Q: What does MACE-MPA-0 (machine-learned potential) give for NiTa2Si2 in C2/m?
A: The formation energy is -0.62 eV/atom.

Task: estimate the PBEsol result for Ni3Fe7 in C2/m.
Answer: formation energy 0.04 eV/atom